According to r²SCAN+D3(BJ), a sheet of WMoS2Se2 [C2/m] (2 layers) has an electron affinity of 4.4 eV.
According to LDA, the (110) surface of Ag2HgGeS2Te2 [Fmm2] (6.0 Å film) has an electron affinity of 4.4 eV.
At the HSE06 level, the (11-20) surface of CsScCdCl6 [P312] (10.0 Å film) shows an electron affinity of 3.5 eV.
At the r²SCAN level, the (010) surface of MgSiPAs [Cc] (12.4 Å film) shows an electron affinity of 4.3 eV.
According to MS1, the (010) face of monoclinic Cd3 Hg2 S2 Te3 [#8] (6.6 Å film) has an electron affinity of 4.0 eV.
At the HSEsol+SOC level, the (010) face of monoclinic Lu1 O4 Y1 [#8] (7.3 Å film) shows an electron affinity of 1.2 eV.
At the PBEsol level, the (010) face of monoclinic F1 Lu1 O3 Se1 [#11] (6.9 Å film) shows an electron affinity of 2.6 eV.
According to HSE06, the (11-20) surface of Ge2STe [R3m] (6.0 Å film) has an electron affinity of 4.1 eV.
At the PBEsol level, the (11$\bar{2}$0) face of rhombohedral MgSnF$_{6}$ (magnesium hexafluorostannate) [#148] (10.6 Å film) shows an electron affinity of 4.8 eV.
At the rev-vdW-DF2 level, an isolated sheet of rhombohedral H1 Nb1 S2 [#160] (2 layers) (remark: doubtful) shows an electron affinity of 4.5 eV.
Measurements on PbSe (Fm-3m) find an electron affinity of 4.2 eV. According to SCAN, the (11-20) surface of PbSe [P63/mmc] (8.4 Å film) has an electron affinity of 3.7 eV.
According to HSE12, the (100) face of perovskite gadolinium manganite (11.1 Å film) (remark: not the ground state) has an electron affinity of 3.4 eV.